| compound | case | functional | remark | result |
|---|---|---|---|---|
| clean C54-TiSi₂(001) | reaction MoO2Br2 → MoOBr2* + O*, in-plane cell area 1.57 nm², pressure of the gas 10 Pa | transition-state theory on rev-vdW-DF2//r2SCAN+rVV10 | this method missed its lab check on sticking probabilities; a higher saddle may lie on the way; includes a rearrangement of the surface; its electronic state is in doubt; other bonds change too; the product can fall back, so it assumes a further step that takes 1 s; the slab has a lower form; with estimated vibrations | log10 of the net rate per site in s⁻¹ at 150 °C, ignoring competing reactions -1.3; log10 of the net rate per site in s⁻¹ at 250 °C, ignoring competing reactions -0.9; log10 of the net rate per site in s⁻¹ at 350 °C, ignoring competing reactions -0.6; log10 of the net rate per site in s⁻¹ at 450 °C, ignoring competing reactions -0.4 |
| amorphous SiO2 with 4.1 OH per nm² | reaction O-H* + HfCl4 → O-HfCl3* + HCl at a full inhibitor layer of trimethoxy(phenyl)silane (bound by SiPh(OMe)3 + H* → SiC8H11O2* + CH4O; 2.1 per nm²), less one molecule per cell,, 1.45 nm² cell, gas at 10 Pa | transition-state theory on ωB97M-V//r2SCAN+rVV10 | not checked against measurements; one patch of a glass that a learned potential made; the reference layer relaxed to a lower form; the slab has a lower form; with estimated vibrations | log10 of the net rate per site in s⁻¹ at 150 °C, ignoring competing reactions 4.1; log10 of the net rate per site in s⁻¹ at 250 °C, ignoring competing reactions 4.1; log10 of the net rate per site in s⁻¹ at 350 °C, ignoring competing reactions 4.1 |
| amorphous Si3N4 with 4.3 NH2 and 4.3 NH per nm² | reaction N-H* + Hf(NMe2)4 → N-Hf(NMe2)3* + HNMe2 (Hf(NMe2)4 = tetrakis(dimethylamido)hafnium) at a full inhibitor layer of dichlorodimethylsilane (bound by SiMe2Cl2 + H* → SiC2H6Cl* + HCl; 2.6 per nm²), less one molecule per cell,, 1.16 nm² cell, gas at 10 Pa | transition-state theory on HSE06-D3(BJ)//r2SCAN+rVV10 | not checked against measurements; its edge-sharing tetrahedra may be unusually reactive; one patch of a glass that a learned potential made; the slab has a lower form; with estimated vibrations | log10 of the net rate per site in s⁻¹ at 150 °C, ignoring competing reactions -7.4; log10 of the net rate per site in s⁻¹ at 250 °C, ignoring competing reactions -7.2; log10 of the net rate per site in s⁻¹ at 350 °C, ignoring competing reactions -7.0 |
| bare Ru(0001) | reaction MoCp2H2 → C10H11Mo* + H* (by C-H scission; MoCp2H2 = bis(cyclopentadienyl)dihydridomolybdenum), 1.01 nm² cell, gas at 10 Pa | transition-state theory on optB88-vdW//r2SCAN+rVV10 | r2SCAN+rVV10 missed its lab check on sticking probabilities; assumes that the H is carried off; crowded by its periodic images; the adsorbed molecule has a nearly broken bond | log10 of the net rate per site in s⁻¹ at 150 °C, ignoring competing reactions 3.3; log10 of the net rate per site in s⁻¹ at 250 °C, ignoring competing reactions 4.1; log10 of the net rate per site in s⁻¹ at 350 °C, ignoring competing reactions 4.1; log10 of the net rate per site in s⁻¹ at 450 °C, ignoring competing reactions 4.1 |
| bare TiN(100) | reaction [C4H7O]* + Ru(PhEt)(Et-chd) → [C4H7O]Ru(PhEt)* + Et-chd (Ru(PhEt)(Et-chd) = (1-ethyl-1,4-cyclohexadiene)(ethylbenzene)ruthenium) at a full inhibitor layer of butanal (bound by butanal → C4H7O* + ½ H2; 5.6 per nm²), less one molecule per cell,, 1.78 nm² cell, gas at 10 Pa | transition-state theory on optB88-vdW//r2SCAN+rVV10 | not checked against measurements; from a constrained structure, not a true saddle; the separated products may be too high; the true top may be higher; with estimated vibrations | log10 of the net rate per site in s⁻¹ at 150 °C, ignoring competing reactions -24.2; log10 of the net rate per site in s⁻¹ at 250 °C, ignoring competing reactions -19.9; log10 of the net rate per site in s⁻¹ at 350 °C, ignoring competing reactions -16.9 |
| amorphous Al₂O₃ film surface with an areal OH density of 7.2/nm² | reaction O-H* + Mo(PhEt)2 → O-Mo(PhEt)(PhEt·H)* (Mo(PhEt)2 = bis(ethylbenzene)molybdenum) at a full inhibitor layer of (dimethylamino)trimethylsilane (bound by SiMe3(NMe2) + H* → SiC3H9* + C2H7N; 2.7 per nm²), less one molecule per cell,, in-plane cell area 1.11 nm², pressure of the gas 10 Pa | transition-state theory on rev-vdW-DF2//r2SCAN+rVV10 | not checked against measurements; crowded by its periodic images; one patch of a glass that a learned potential made; the product can fall back, so it assumes a further step that takes 1 s; the slab has a lower form; with estimated vibrations | log10 of the net rate per site in s⁻¹ at 150 °C, ignoring competing reactions -21.9; log10 of the net rate per site in s⁻¹ at 250 °C, ignoring competing reactions -20.9; log10 of the net rate per site in s⁻¹ at 350 °C, ignoring competing reactions -20.1 |
| clean Co(0001) surface | reaction Ru(EtCp)2 → C14H17Ru* + H* (by C-H scission; Ru(EtCp)2 = bis(ethylcyclopentadienyl)ruthenium) at a full inhibitor layer of acetic acid (bound by AcOH → C2H3O2* + ½ H2; 6.8 per nm²), in-plane cell area 1.47 nm², pressure of the gas 10 Pa | transition-state theory on optB88-vdW//r2SCAN+rVV10 | not checked against measurements; an unconfirmed saddle; assumes that the H is carried off; the inhibitors move aside, over an unknown barrier; with estimated vibrations | log10 of the net rate per site in s⁻¹ at 150 °C, ignoring competing reactions -16.0; log10 of the net rate per site in s⁻¹ at 250 °C, ignoring competing reactions -13.2; log10 of the net rate per site in s⁻¹ at 350 °C, ignoring competing reactions -11.2 |
| bare NiAl(110) | reaction MoO2Cl2 → MoO2Cl* + Cl*, 0.92 nm² cell, gas at 10 Pa | transition-state theory on r2SCAN+rVV10 | this method missed its lab check on sticking probabilities; a higher saddle may lie on the way; a structure isn't fully relaxed; the product can fall back, so it assumes a further step that takes 1 s | log10 of the net rate per site in s⁻¹ at 150 °C, ignoring competing reactions 1.6; log10 of the net rate per site in s⁻¹ at 250 °C, ignoring competing reactions 1.4; log10 of the net rate per site in s⁻¹ at 350 °C, ignoring competing reactions 1.3; log10 of the net rate per site in s⁻¹ at 450 °C, ignoring competing reactions 1.2 |
| amorphous Ta₂O₅ film surface with an areal OH density of 4.7/nm² | reaction O-H* + MoO2Cl2 → O-MoO2Cl* + HCl at a full inhibitor layer of butanethiol (bound by BuSH + OH* → C4H9S* + H2O; 3.1 per nm²), in-plane cell area 1.27 nm², pressure of the gas 10 Pa | transition-state theory on rev-vdW-DF2//r2SCAN+rVV10 | not checked against measurements; one patch of a glass that a learned potential made; the slab has a lower form; with estimated vibrations | log10 of the net rate per site in s⁻¹ at 250 °C, ignoring competing reactions -3.3; log10 of the net rate per site in s⁻¹ at 400 °C, ignoring competing reactions -3.0; log10 of the net rate per site in s⁻¹ at 550 °C, ignoring competing reactions -2.7 |
| bare W(110) | reaction MoO2Cl2 → MoO2Cl* + Cl* at a full inhibitor layer of (dimethylamino)trimethylsilane (bound by SiMe3(NMe2) → SiC5H14N* + ½ H2; 2.0 per nm²), 1.48 nm² cell, gas at 10 Pa | transition-state theory on r2SCAN+rVV10 | not checked against measurements; with estimated vibrations | log10 of the net rate per site in s⁻¹ at 250 °C, ignoring competing reactions 4.2; log10 of the net rate per site in s⁻¹ at 400 °C, ignoring competing reactions 4.2; log10 of the net rate per site in s⁻¹ at 550 °C, ignoring competing reactions 4.1 |
| hydroxylated (1̄11) surface of monoclinic ZrO₂, with 4.5 bridging OH groups per nm² | reaction BuSH → SBu* + H* (by S-H scission; BuSH = butanethiol), in-plane cell area 1.33 nm², pressure of the gas 10 Pa | transition-state theory on optB88-vdW//r2SCAN+rVV10 | r2SCAN+rVV10 missed its lab check on sticking probabilities; includes a rearrangement of the surface; the product can fall back, so it assumes a further step that takes 1 s | log10 of the net rate per site in s⁻¹ at 150 °C, ignoring competing reactions -0.4; log10 of the net rate per site in s⁻¹ at 250 °C, ignoring competing reactions -2.9; log10 of the net rate per site in s⁻¹ at 350 °C, ignoring competing reactions -4.7; log10 of the net rate per site in s⁻¹ at 450 °C, ignoring competing reactions -6.0 |
| amorphous HfO₂ film surface with an areal OH density of 6.7/nm² | reaction C5H13O3Si* + H* → C5H14O3Si at a full inhibitor layer of trimethoxy(propyl)silane (bound by Si(nPr)(OMe)3 + H* → SiC5H13O2* + CH4O; 2.5 per nm²), supercell area of 1.19 nm² | transition-state theory on r2SCAN+rVV10 | this method missed its lab check on layers' densities and losses; a higher saddle may lie on the way; one patch of a glass that a learned potential made; the loss may only thin the layer | log10 of the net rate per site in s⁻¹ at 150 °C, ignoring competing reactions -3.9; log10 of the net rate per site in s⁻¹ at 250 °C, ignoring competing reactions 1.1; log10 of the net rate per site in s⁻¹ at 350 °C, ignoring competing reactions 4.4; log10 of the net rate per site in s⁻¹ at 450 °C, ignoring competing reactions 6.5 |
| amorphous MoO3 with 4.1 OH per nm² (a model of molybdenum's native oxide) | reaction O-H* + MoCl5 → O-MoCl4* + HCl at a full inhibitor layer of ethanol (bound by EtOH + OH* → C2H5O* + H2O; 3.4 per nm²), 1.46 nm² cell, gas at 10 Pa | transition-state theory on HSE06-D3(BJ)//r2SCAN+rVV10 | not checked against measurements; from a constrained structure, not a true saddle; one patch of a glass that a learned potential made; the products lie above the transition state; with estimated vibrations | log10 of the net rate per site in s⁻¹ at 250 °C, ignoring competing reactions 2.2; log10 of the net rate per site in s⁻¹ at 400 °C, ignoring competing reactions 1.6; log10 of the net rate per site in s⁻¹ at 550 °C, ignoring competing reactions 1.3 |
| clean Cu(111) surface | reaction tBuCOOH → C5H9O2* + H* (by C-H scission; tBuCOOH = pivalic acid), in-plane cell area 0.88 nm², pressure of the gas 10 Pa | transition-state theory on optB88-vdW//r2SCAN+rVV10 | r2SCAN+rVV10 missed its lab check on sticking probabilities; assumes that the H is carried off; with estimated vibrations | log10 of the net rate per site in s⁻¹ at 150 °C, ignoring competing reactions -11.0; log10 of the net rate per site in s⁻¹ at 250 °C, ignoring competing reactions -8.9; log10 of the net rate per site in s⁻¹ at 350 °C, ignoring competing reactions -7.4; log10 of the net rate per site in s⁻¹ at 450 °C, ignoring competing reactions -6.3 |
| amorphous TiO₂ film surface with an areal OH density of 4.1/nm² | reaction Ru(tmm)(CO)3 → Ru(tmm)(CO)2* + CO (Ru(tmm)(CO)3 = tricarbonyl(trimethylenemethane)ruthenium) at a full inhibitor layer of (dimethylamino)trimethylsilane (bound by SiMe3(NMe2) + H* → SiC3H9* + C2H7N; 3.4 per nm²), less one molecule per cell,, in-plane cell area 1.46 nm², pressure of the gas 10 Pa | transition-state theory on ωB97M-V//r2SCAN+rVV10 | not checked against measurements; one patch of a glass that a learned potential made; with estimated vibrations | log10 of the net rate per site in s⁻¹ at 150 °C, ignoring competing reactions -13.7; log10 of the net rate per site in s⁻¹ at 250 °C, ignoring competing reactions -11.2; log10 of the net rate per site in s⁻¹ at 350 °C, ignoring competing reactions -9.6 |
| bare Mo(110) | reaction Mo(C6H6)2 → C12H11Mo* + H* (by C-H scission) at a full inhibitor layer of acetic acid (bound by AcOH → C2H3O* + O* + ½ H2; 3.9 per nm²), 1.54 nm² cell, gas at 10 Pa | transition-state theory on r2SCAN+rVV10 | not checked against measurements; a structure isn't fully relaxed; assumes that the H is carried off; the top may be a constrained point on the way into the layer; with estimated vibrations | log10 of the net rate per site in s⁻¹ at 150 °C, ignoring competing reactions -13.9; log10 of the net rate per site in s⁻¹ at 250 °C, ignoring competing reactions -10.7; log10 of the net rate per site in s⁻¹ at 350 °C, ignoring competing reactions -9.1 |
| Cu₂O(100) slab with 5.6 bridge-bonded OH per nm² (native Cu oxide model) | reaction Ru(EtCp)2 → C14H17Ru* + H* (by C-H scission, and then H2O leaves to the gas; Ru(EtCp)2 = bis(ethylcyclopentadienyl)ruthenium) at a full inhibitor layer of ethanol (bound by EtOH + OH* → C2H5O* + H2O; 5.6 per nm²), less one molecule per cell,, in-plane cell area 1.43 nm², pressure of the gas 10 Pa | transition-state theory on rev-vdW-DF2//r2SCAN+rVV10 | not checked against measurements; from a constrained structure, not a true saddle; the highest top is that of the by-product's leaving; with estimated vibrations | log10 of the net rate per site in s⁻¹ at 150 °C, ignoring competing reactions -15.5; log10 of the net rate per site in s⁻¹ at 250 °C, ignoring competing reactions -12.6; log10 of the net rate per site in s⁻¹ at 350 °C, ignoring competing reactions -10.6 |
| W native oxide, modeled as a-WO₃ with 4.1 OH/nm² | reaction Hf(NMe2)4 → HfC8H24N4(H2)* (in which the surface's O-H bond parts, with what it took from the surface in brackets; Hf(NMe2)4 = tetrakis(dimethylamido)hafnium), in-plane cell area 1.46 nm², pressure of the gas 10 Pa | transition-state theory on r2SCAN+rVV10 | this method missed its lab check on sticking probabilities; no saddle was found; one patch of a glass that a learned potential made; the product can fall back, so it assumes a further step that takes 1 s | log10 of the net rate per site in s⁻¹ at 150 °C, ignoring competing reactions 4.1; log10 of the net rate per site in s⁻¹ at 250 °C, ignoring competing reactions 4.1; log10 of the net rate per site in s⁻¹ at 350 °C, ignoring competing reactions 4.0; log10 of the net rate per site in s⁻¹ at 450 °C, ignoring competing reactions 3.5 |